formula & symmetry & system & theory & remark & result & measured \\
\hline
indium gallium telluride (In$_3$GaTe$_4$) & I422 & - & PBE & - & crystal density 5.930 g/cm³; mean nearest-neighbour (NN) spacing 3.040 Å; lattice parameter along the a axis 8.483 Å; c 7.196 Å; mean separation ⟨d⟩ between indium and its 4 closest neighbors 3.101 Å; mean separation ⟨d⟩ between gallium and its 4 closest neighbors 3.582 Å & - \\
TaMo2ReS8 & Pmm2, No. 25 & Br incorporated on the S sublattice (next to 1 Mo and 2 Ta), 1/16 substitution & r2SCAN+D3(BJ) & - & lattice parameter along the a axis 3.234 Å; unit-cell parameter b 12.20 Å; c 5.549 Å; ⟨d$_{NN}$⟩ (dopant site, 3-fold coordination) 2.614 Å; relative change in volume per atom 1.627 % & - \\
β-indium monoselenide & - & - & PET-OMat-S+D3(BJ) (machine-learned potential) & - & formation energy -0.5 eV per atom & InSe (phase not stated): formation enthalpy -28.2 kcal/mol (298 K, combustion calorimetry) \\
InGaAlP3 & Cm & neutral Ga vacancy, 36-atom cell, from the pure elements & SevenNet-l3i5 (machine-learned potential) & - & formation energy 3.4 eV & - \\
HfSiS & P4/nmm & neutral Si interstitial, under -1% of biaxial strain in the (001) plane, 24-atom cell, from the pure elements & PBE & doubtful: it includes the strain energy of another functional's geometry & formation energy 6.0 eV & - \\
scandium aluminum nitride (Sc$_4$AlN$_5$) & R$\bar{3}$m & carbon substituting for nitrogen (CN) (site 3 of 3), 1 of 20 replaced & PBEsol & - & lattice parameter along the a axis 3.111 Å; c 38.06 Å; ⟨d$_{NN}$⟩ (dopant site, 6-fold coordination) 2.240 Å; relative change in volume per atom 0.564 % & - \\
YGa2Sc9N12 & C2/m & - & PBEsol & doubtful: it includes the strain energy of another functional's geometry & formation energy -1.7 eV per atom & - \\
magnesium indium aluminum oxide (MgInAlO$_4$) & R3m & neutral indium-site vacancy (VIn), supercell size: 28 atoms, reference: pure elements & PBE & - & formation energy 8.4 eV & - \\
iridium (Ir) & - & (111)-oriented slab, thickness: approx. 11 Å & vdW-DF & - & vacuum work function 5.3 eV & - \\
magnesium aluminate spinel & Fd$\bar{3}$m & neutral magnesium-site vacancy (VMg), supercell size: 28 atoms, reference: pure elements & LDA & - & formation energy 9.5 eV & - \\
indium gallium antimonide (InGa$_3$Sb$_4$) & R3m & selenium substituting for antimony (SeSb) (site 2 of 4), 1 of 16 replaced & PBE & doubtful & ΔE$_{sub}$ -0.2 eV & - \\
L12 LaPb$_3$ & - & - & r2SCAN & - & ν$_{VRH}$ 0.306; v$_L$ (polycrystal) 2.823 km/s; transverse sound velocity v$_t$ of the polycrystalline aggregate 1.491 km/s; Debye temperature Θ$_D$ from the average sound velocity 159.5 K & - \\
copper hydride (CuH) & P6$_3$mc & (10$\bar{1}$0) surface, 4.9 Å slab & PBE+D3 & doubtful: it includes the strain energy of another functional's geometry & surface energy σ 1.0 J/m^2 & - \\
Si$_2$CGe & P3m1 & - & PBE & - & lattice parameter along the a axis 3.480 Å; c 11.81 Å & - \\
BiSbSeTe$_2$ & P2/m & 2D sheet, layer count 1 & PBE+D3 & - & ionization potential (IP) 5.1 eV & - \\
cobalt bismuth selenide (CoBi$_2$Se$_4$) & R$\bar{3}$m & - & rev-vdW-DF2 & - & calculated bandgap energy 0.0 eV & - \\
ScTaO4 & C2/c & neutral Sc vacancy, 24-atom cell, from the pure elements & r2SCAN+rVV10 & doubtful: it includes the strain energy of another functional's geometry & formation energy 15.2 eV & - \\
magnesium zinc oxide (MgZn$_2$O$_3$) & Cm & gallium substituting for zinc (GaZn) (site 2 of 4), 1 of 12 replaced & PBE+D3(BJ) & doubtful: it includes the strain energy of another functional's geometry & ΔE$_{sub}$ -0.1 eV & - \\
CdI2-type FeBr2 & P-3m1 & sheet, 4 layers & rev-vdW-DF2 & - & vacuum work function 5.4 eV & - \\
Pt$_2$SSe$_2$Te & Pm & - & PBE+D3(BJ) & - & density of states within about 0.4 eV of the Fermi energy 0.288 states/eV per atom & - \\
hP12-tungsten diboride & P6$_3$/mmc & tantalum substituting for tungsten (TaW), Ta doping level: 25% & PBEsol & doubtful: the average over energy may be far from the value at the Fermi level itself, and can even change the other way & density of states within about 0.4 eV of the Fermi energy 0.265 states/eV per atom & - \\
TaMo & - & (010) film, about 9 Å thick ({110} on the underlying cubic axes), with Ti for the outermost Ta & PBE & - & mean nearest-neighbour (NN) spacing 2.713 Å; separation of the outermost nuclei along the surface normal 6.848 Å; nearest-neighbour distance from a substitution site to the rest of the slab 2.768 Å & - \\
scandium aluminate (ScAlO$_3$) & R32 & neutral scandium antisite on the aluminum site (ScAl), supercell size: 40 atoms, reference: pure elements & WC & doubtful: it includes the strain energy of another functional's geometry & formation energy -1.5 eV & - \\
niobium (Nb) & Im$\bar{3}$m & (001) surface, 13.2 Å slab & PBEsol & - & density of states within about 0.2 eV of the Fermi energy 1.086 states/eV per atom & - \\
InAlPSb & P3m1 & (11-20) surface, 4.3 Å film & PBE+D3 & doubtful: it includes the strain energy of another functional's geometry & surface energy σ 0.4 J/m^2 & - \\
SnPb$_2$SiCGe$_3$ & Amm2 & - & PET-OMat-S (machine-learned potential) & - & average volume per atom 26 A^3/atom & - \\
GaAl$_4$PSb$_4$ & R3m & germanium substituting for aluminum (GeAl) (site 2 of 4), 1 of 16 replaced & PBEsol & doubtful: the moment doesn't fit the electron count, so bands are partly filled on this k-mesh & M$_{tot}$ per cell 0.558 Bohr magnetons; largest local magnetic moment (spin contribution) 0.082 Bohr magnetons & - \\
copper indium sulfide (CuInS$_2$) & P6$_3$/mmc & (11$\bar{2}$0) surface, 5.9 Å slab & PBE & - & surface energy σ 0.3 J/m^2 & - \\
Hf$_2$Si$_3$C$_5$ & P3m1 & neutral hafnium-site vacancy (VHf) (site 1 of 2), supercell size: 30 atoms, reference: pure elements & r2SCAN & - & formation energy 8.3 eV & - \\
intermetallic YAg$_4$In & F$\bar{4}$3m & - & LDA & - & average volume per atom 19 A^3/atom & - \\
manganese diselenide (MnSe$_2$) & Pa$\bar{3}$ & (001) surface, 8.7 Å slab & r2SCAN & not the ground state; doubtful: it includes the strain energy of another functional's geometry & surface energy σ 0.0 J/m^2 & - \\
magnesium zinc oxide (MgZnO$_2$) & P3m1 & neutral zinc-site vacancy (VZn) (site 1 of 3), supercell size: 36 atoms, reference: pure elements & LDA & doubtful: it includes the strain energy of another functional's geometry & formation energy 6.0 eV & - \\